DFT results

α-cristobalite SiO2(101) with 4.9 single silanols per nm², band of the antisymmetric C-H stretch of CH3 bonded to C (2 modes per cell) at the reacting site after the step O-H* + Si(nPr)(OMe)3 → O-Si(nPr)(OMe)2* + MeOH, 1.6 nm² cell
functional: DFT-PBEsol
remark: not checked against measurements; the product may have lower forms; rough, from few k-points
total in-plane IR intensity per cell (both components added): 28 km/mol

Rh(C2H4)2(acac) adsorbed on Rh(211), acac: acetylacetonate
functional: rev-vdW-DF2
remark: this method missed its lab check
adsorption energy E_ads (negative = bound): -2.76 eV
energy of formation from Rh(s), CH4(g), H2O(g) and H2(g): 7.33 eV

one Y adatom on unsupported monolayer graphene bearing a divacancy in the 555-777 configuration
functional: HSE06+rVV10 on r²SCAN+rVV10 geometries
remark: the same calculation in r2SCAN+rVV10 missed its lab check; an electronic state is unsure
depth of the deepest binding site below the free-atom energy (positive if bound): 4.41 eV
ETS − E_free atom for penetration through the sheet: 2.17 eV
energy of the most strongly bound site measured from the adatom state on the pristine sheet: -2.71 eV
transition-state energy of through-layer migration, adatom on the pristine layer as reference: 3.86 eV

P21/c monoclinic phase of Hf0.5Zr0.5O2 with Ca dopants at 3.12% of cation sites and charge-neutralizing O vacancies at 1.56% of sites, clamped to the polar phase's (001) plane at -3% biaxial strain, in its own lowest orientation, one quasi-random Zr16Hf15CaO63 cell
functional: DFT-r2SCAN
remark: not checked against measurements
film energy relative to the polar orthorhombic phase (Pca2_1) film: -36.2 meV per formula unit

amorphous HfO2 film surface with an areal OH density of 6.7/nm², reaction O-H* + MoO2Cl2 → O-MoOCl2(OH)*, 1.19 nm² cell, gas at 10 Pa
functional: transition-state theory on optB88-vdW//r²SCAN+rVV10
remark: r2SCAN+rVV10 missed its lab check on sticking probabilities; a higher saddle may lie on the way; one patch of a glass that a learned potential made; with estimated vibrations
log10 of the rate constant from the adsorbed state in s⁻¹ at 250 °C: 10.1

diamond-cubic Ge (Fd-3m), Ta on Ge's site, net spin 1 μB at charge 0 and 2 μB at charge -1
functional: DFT-HSE06
(0/−1) level relative to the valence band maximum: 0.33 eV
(0/−1) level's depth below the conduction band minimum: 0.46 eV

Σ51 (551)[1-10] symmetric tilt grain boundary in diamond-cubic Si
functional: DFT-PBEsol
remark: from thin grains and few k-points, so it can be tenths of an eV off
calculated Eg: 0.40 eV

bare CoSi2(111) slab whose topmost trilayer is Si–Co–Si, O atom (in CO; bonded to C) of reacted Co(CO)3(NO) (split into C2CoNO3 (on Co and Si) and CO (on Co)), coverage 0.91 per nm²
functional: PBEsol ΔSCF on r²SCAN+rVV10 geometries
remark: not checked against measurements; other products may be lower
O 1s XPS chemical shift referenced to O bonded to C in the free Co(CO)3(NO) molecule after addition of the adsorbate-free surface's work function: -2.84 eV

amorphous InGaZnO4 with 6.9 OH per nm², surface Zn atom (bonded to 4 O; 2.6 Å below the adsorbate-free surface's top heavy atom) beside intact adsorbed pyridine, coverage 0.86 per nm²
functional: PBEsol ΔSCF on r²SCAN+rVV10 geometries
remark: its lab check passed, but had no case like this; one small patch, and a learned potential made the glass; the surface is metastable, as it has a lower form; its calibration, in a metal, may not carry over; a bond of the surface opens
binding energy Eb of the zinc 2p3/2 level with respect to the vacuum level of the surface without adsorbates (calibrated to one measured line): 1025.67 eV

a-Si3N4 with 4.3 NH2/nm² and 4.3 NH/nm², reaction [C2H3O2]* + Mo(PhEt)2 → [C2H3O2]Mo(PhEt)* + PhEt (Mo(PhEt)2 = bis(ethylbenzene)molybdenum) at a full inhibitor layer of acetic acid (bound by AcOH + NH2* → C2H3O2* + NH3; 4.3 per nm²), less one molecule per cell,, 1.16 nm² cell
functional: HSE06-D3(BJ)//r²SCAN+rVV10
remark: not checked against measurements; its edge-sharing tetrahedra may be unusually reactive; one patch of a glass that a learned potential made; the slab has a lower form
reaction energy to the fully separated products, referenced to the separated reactants: 0.63 eV

amorphous SiO2 on rutile SnO2(101), O atom (bonded to 2 Si at 1.60 to 1.61 Å with an angle of 138°; 6.4 Å into the amorphous SiO2 from the interface) in a stack
functional: r²SCAN ΔSCF on HSE06 geometries
remark: atoms' shifts narrowly missed their lab check; one small model of the interface; includes this model's interface dipole
core-level O 1s binding-energy shift (relative to the mean line inside the rutile SnO2): 1.04 eV

gas-phase reaction [BCl2(NEtMe)]2 → 2 BCl2(NEtMe)
functional: CCSD(T)//PBE0-D3(BJ)
remark: not checked against measurements
dissociation enthalpy (T = 298 K): 67.6 kJ/mol